Simulation summary

* a Si dangling bond (backed by three N) with added Cl near the interface of SiO2 on Si3N4, 6.8 Å into the amorphous Si3N4 from interface 1: hybrid DFT (HSE06) (remark: one site in one model; the site was built around H, so may be tight; a lower structure may be missing; the passivant doesn't stay bonded at the defect; the defect moves or rebonds away from this site; not checked against measurements) detachment energy of chlorine as a free atom when the Fermi level lies at the valence band edge of amorphous Si₃N₄ 1.09 eV
* V_N near the Si₃N₄/Al₀.₂₅Ga₀.₇₅N interface on the polar faces of Al₀.₂₅Ga₀.₇₅N, 2.3 Å into the amorphous Si3N4 from interface 2, the N face, (000-1), of Al0.25Ga0.75N against Si3N4, at a site bonded to 3 Si: HISS (remark: one site in one model; a metastable level in HSE06; the defect moves or rebonds away from this site; a nearby site is lower; a lower state of another sort isn't counted; not converged with the cell's size; the same calculation in HSE06 missed its lab check) +2/+1 trap level above the Al₀.₂₅Ga₀.₇₅N valence band edge 2.46 eV